At the r2SCAN meta-GGA level, B2 TiPt shows a Ti 3d PDOS at E$_{F}$ (states/eV/Ti atom) of 1.76 and a Pt 5d PDOS at E$_{F}$ (states/eV/Pt atom) of 0.46.

According to r2SCAN+U, Fe1 Li4 O6 Sn1 in No. 5 has a net spin moment of 0.00 μB/atom.